Calculated properties

- Cd3S2Se [P3m1], -3% biaxial strain in the (10-10) plane, other dimensions held: PBE+D3(BJ) calculated VBM–CBM gap 1.1 eV